Q: What does GGA-PBEsol give for an indium-on-silicon substitution in Rh4Si2Y [P4_2/mnm] (1 in 8)?
A: The substitution energy is 2.42 eV.

Q: What does GGA-PBEsol give for the CeCoSb2(100) surface [P4/nmm] (8.6 Å film) (remark: doubtful)?
A: The electronic density of states near the Fermi level (within about 0.2 eV) is 1.273 states/eV per atom.

Q: What does GGA-PBEsol give for AlCaPtSr [R3m]?
A: The elastic stiffness coefficient c13 is 16.72 GPa, the elastic stiffness coefficient c33 is 25.59 GPa, the elastic stiffness coefficient c44 is 6.87 GPa, the Hill-averaged Poisson ratio is 0.373, the longitudinal wave velocity of the polycrystalline aggregate is 2.860 km/s and the aggregate shear-wave velocity VS is 1.287 km/s.

Q: What does GGA-PBEsol give for a mercury-on-aluminum substitution (next to 4 Cu) in Al5CoCu3 [C2] (1 in 20)?
A: The unit cell dimension a is 5.657 Å, the b-axis length is 5.658 Å, the length of lattice vector c is 8.988 Å, the average distance from the impurity site to the 4 nearest atoms is 2.516 Å and the per-atom volume change ΔV/V0 is 1.169 %.